First-principles data

compound	symmetry	functional	K$_0$ [GPa]
zinc-blende SiGe	F-43m	GFN1-xTB (tight binding)	76
AgCu$_4$Ni	No. 6	SevenNet-l3i5 (machine-learned potential)	134
As$_2$Cd$_4$Se	No. 187	MACE-MPA-0 (machine-learned potential)	39
ReSTe	F-43m	PET-OMat-S (machine-learned potential)	72